First-principles data

According to DFT-r2SCAN, BaLu2O4 (Pnma) (temperature: 600 K) has a 50% thermal conductivity accumulation frequency at 100 nm grain size of 72 1/cm and a 90% thermal conductivity accumulation frequency at 100 nm grain size of 145 1/cm.

At the DFT-r2SCAN level, MgB2O4 (Pbcn) (temperature: 300 K) shows a 50% thermal conductivity accumulation frequency at 100 nm grain size of 161 1/cm and a 90% thermal conductivity accumulation frequency at 100 nm grain size of 634 1/cm.

According to DFT-r2SCAN, MgIrTaO6 (P4_2nm) (temperature: 600 K) has a 50% thermal conductivity accumulation frequency at 100 nm grain size of 73 1/cm and a 90% thermal conductivity accumulation frequency at 100 nm grain size of 214 1/cm.

At the DFT-r2SCAN level, Sr2PbF6 (Immm) (temperature: 300 K) shows a 50% thermal conductivity accumulation frequency at 100 nm grain size of 55 1/cm and a 90% thermal conductivity accumulation frequency at 100 nm grain size of 200 1/cm.

According to DFT-r2SCAN, Cu2Ti3O8 (C2/m) (at 300 K) has a 50% thermal conductivity accumulation frequency at 100 nm grain size of 88 1/cm and a 90% thermal conductivity accumulation frequency at 100 nm grain size of 263 1/cm.

According to DFT-r2SCAN, KNpN2 (C2/m) (temperature: 300 K) has a 50% thermal conductivity accumulation frequency at 100 nm grain size of 88 1/cm and a 90% thermal conductivity accumulation frequency at 100 nm grain size of 283 1/cm.

According to DFT-r2SCAN, BaZnP2O7 (P-1) (temperature: 300 K) has a 50% thermal conductivity accumulation frequency at 100 nm grain size of 57 1/cm and a 90% thermal conductivity accumulation frequency at 100 nm grain size of 232 1/cm.

According to DFT-r2SCAN, CuSnF6 (C2/c) (temperature: 300 K) has a 50% thermal conductivity accumulation frequency at 100 nm grain size of 62 1/cm and a 90% thermal conductivity accumulation frequency at 100 nm grain size of 204 1/cm.

According to DFT-r2SCAN, Li3CeSb2 (P-3m1) (temperature: 300 K) has a 50% thermal conductivity accumulation frequency at 100 nm grain size of 55 1/cm and a 90% thermal conductivity accumulation frequency at 100 nm grain size of 100 1/cm.

According to DFT-r2SCAN, Ga5P3Te2S (Pmm2) (at 300 K) has a 50% thermal conductivity accumulation frequency at 100 nm grain size of 64 1/cm and a 90% thermal conductivity accumulation frequency at 100 nm grain size of 131 1/cm.

At the DFT-r2SCAN level, BaZn2Si2O7 (Cmcm) (temperature: 600 K) shows a 50% thermal conductivity accumulation frequency at 100 nm grain size of 53 1/cm and a 90% thermal conductivity accumulation frequency at 100 nm grain size of 175 1/cm.

According to DFT-r2SCAN, YAlCO (P6_3mc) (temperature: 600 K) has a 50% thermal conductivity accumulation frequency at 100 nm grain size of 130 1/cm and a 90% thermal conductivity accumulation frequency at 100 nm grain size of 313 1/cm.

According to DFT-r2SCAN, ordered Mg0.5Hg0.5S (P-4m2) (temperature: 300 K) has a 50% thermal conductivity accumulation frequency at 100 nm grain size of 98 1/cm and a 90% thermal conductivity accumulation frequency at 100 nm grain size of 186 1/cm.

At the DFT-r2SCAN level, La6RhO12 (R-3) (temperature: 300 K) shows a 50% thermal conductivity accumulation frequency at 100 nm grain size of 55 1/cm and a 90% thermal conductivity accumulation frequency at 100 nm grain size of 155 1/cm.

At the r2SCAN+rVV10 level, PbS (Pnma) (at 300 K) shows a 50% thermal conductivity accumulation frequency at 100 nm grain size of 47 1/cm and a 90% thermal conductivity accumulation frequency at 100 nm grain size of 173 1/cm.

According to DFT-r2SCAN, CdVO3Cl (Pnma) (temperature: 300 K) has a 50% thermal conductivity accumulation frequency at 100 nm grain size of 85 1/cm and a 90% thermal conductivity accumulation frequency at 100 nm grain size of 528 1/cm.

At the DFT-r2SCAN level, BaSrCaSeO6 (F-43m) (at 300 K) shows a 50% thermal conductivity accumulation frequency at 100 nm grain size of 114 1/cm and a 90% thermal conductivity accumulation frequency at 100 nm grain size of 479 1/cm.

According to DFT-r2SCAN, Cu5O2(AsO4)2 (P-1) (temperature: 300 K) has a 50% thermal conductivity accumulation frequency at 100 nm grain size of 69 1/cm and a 90% thermal conductivity accumulation frequency at 100 nm grain size of 233 1/cm.

According to r2SCAN+U, Ca2MnWO6 (R3) (temperature: 600 K) has a 50% thermal conductivity accumulation frequency at 100 nm grain size of 65 1/cm and a 90% thermal conductivity accumulation frequency at 100 nm grain size of 208 1/cm.

According to DFT-r2SCAN, LiBa2Fe2N3 (C2/c) (at 300 K) has a 50% thermal conductivity accumulation frequency at 100 nm grain size of 57 1/cm and a 90% thermal conductivity accumulation frequency at 100 nm grain size of 169 1/cm.

At the DFT-r2SCAN level, BaZrGe2O7 (C2) (temperature: 600 K) shows a 50% thermal conductivity accumulation frequency at 100 nm grain size of 79 1/cm and a 90% thermal conductivity accumulation frequency at 100 nm grain size of 286 1/cm.

At the r2SCAN+rVV10 level, SrInAlTe4 (P4/nbm) (temperature: 600 K) shows a 50% thermal conductivity accumulation frequency at 100 nm grain size of 36 1/cm and a 90% thermal conductivity accumulation frequency at 100 nm grain size of 78 1/cm.

According to DFT-r2SCAN, Ba3Mg2Cu2P4 (P-3m1) (temperature: 600 K) has a 50% thermal conductivity accumulation frequency at 100 nm grain size of 73 1/cm and a 90% thermal conductivity accumulation frequency at 100 nm grain size of 211 1/cm.

According to DFT-r2SCAN, Ta2S (Pbcm) (temperature: 600 K) has a 50% thermal conductivity accumulation frequency at 100 nm grain size of 66 1/cm and a 90% thermal conductivity accumulation frequency at 100 nm grain size of 175 1/cm.